Calculated properties

Within DFT-r2SCAN, Ta on the Mo site neighboring H in an interstitial position (Ta$_{\mathrm{Mo}}$–H$_{\mathrm{i}}$) in molybdenite (MoS$_{2}$) (P6$_{3}$/mmc, no. 194) (2H polytype, at the measured lattice, charge 0, C2v symmetry, local vibrational mode: the 4th highest of 4, mostly of atoms other than the defect's H, in a phonon gap) is found to have a share of the mode's kinetic energy (on a Mo 1.83 Å from the defect's H, the higher in share of 2 such) of 0.20, a share of the mode's kinetic energy (on a Mo 1.83 Å from the defect's H, the lower in share of 2 such) of 0.20 and a share of the mode's kinetic energy (on a Ta 1.92 Å from the defect's H) of 0.07.
Within DFT-r2SCAN, Mg on the Si site neighboring vanadium on the Si site in 4H-CSi (4H polytype, charge 0, Cs symmetry, local vibrational mode: the highest of 3, mostly of atoms other than the defect's Mg, in a phonon gap) is found to have a share of the mode's kinetic energy (on a C 2.06 Å from the defect's Mg) of 0.41, a share of the mode's kinetic energy (on a nearby C) of 0.18, a share of the mode's kinetic energy (on the defect's Mg) of 0.06 and a share of the mode's kinetic energy (on a nearby V) of 0.02.
B on the In site neighboring H in an interstitial position (B$_{\mathrm{In}}$–H$_{\mathrm{i}}$) in zinc-blende InP (charge +1, C3v symmetry, local vibrational mode: the 9th highest of 10, mostly of atoms other than the defect's H and B, in a phonon gap) was studied in DFT-r2SCAN, where its share of the mode's kinetic energy (on a P 1.42 Å from the defect's H) equals 0.63, its share of the mode's kinetic energy (on a nearby In, the highest in share of 3 such) equals 0.07, its share of the mode's kinetic energy (on a nearby In, the 2nd highest in share of 3 such) equals 0.07, its share of the mode's kinetic energy (on a nearby In, the 3rd highest in share of 3 such) equals 0.06, its share of the mode's kinetic energy (on a P 1.97 Å from the defect's B, the highest in share of 3 such) equals 0.02 and its share of the mode's kinetic energy (on a P 1.97 Å from the defect's B, the 2nd highest in share of 3 such) equals 0.02.
Nb on the Hf site neighboring H in an interstitial position (Nb$_{\mathrm{Hf}}$–H$_{\mathrm{i}}$) in monoclinic HfO$_{2}$ (P2$_{1}$/c, no. 14) (charge -1, C1 symmetry, local vibrational mode: the 3rd highest of 3) was studied in DFT-r2SCAN, where its share of the mode's kinetic energy (on the defect's H) equals 0.86 and its share of the mode's kinetic energy (on a nearby O) equals 0.09.